First-principles data

Q: What does DFT-r2SCAN give for ordered Mg0.25Hg0.25Zn0.5S in P3m1, #156?
A: The average volume per atom is 21.9 Å³/atom.

Task: estimate the PET-MAD-S 1.6 (machine-learned potential) result for Ga2Te5 in I4/m, #87 ((001) plane strained biaxially by -1.2%).
Answer: average volume per atom 31.8 Å³/atom

Task: estimate the DFT-r2SCAN result for FeSc3N in Pm-3m, #221.
Answer: average volume per atom 16.9 Å³/atom

Task: estimate the WC result for Cs2PdTe2 in Immm, #71.
Answer: average volume per atom 37.0 Å³/atom